Task: estimate the PBEsol result for Pt₁₀Rh₂₃Ta₇ (#187).
Answer: ρ 16.09 g cm⁻³, energy above the lowest-energy combination of other phases 54 meV/atom and DOS at the Fermi level 0.91 per eV per atom

Task: estimate the r2SCAN result for Ca₉In₂O₁₂ (#1).
Answer: atomic volume 14 Å3/atom

Q: What does r2SCAN+rVV10 give for Br₉Hg₃Ir (#147)?
A: The atomic volume is 29 Å3/atom.

Q: What does HSE06 give for AlCsTe₂ (#15)?
A: The theoretical E_g (direct) is 3.09 eV.

Task: estimate the r2SCAN+rVV10 result for the (1 0 0) As₄₁GeOsRe₁₇ surface (#8).
Answer: specific surface energy 1.1 J m-2

Task: estimate the r2SCAN+rVV10 result for GaSbO4 (P21/c).
Answer: net magnetization 0.0 μB per atom

Task: estimate the r2SCAN result for NaO₃Sb (#227).
Answer: E_form -1.7 eV per atom

Q: What does r2SCAN+rVV10 give for Mg₂S₃V (#164)?
A: The net magnetization is 0.2 μB per atom.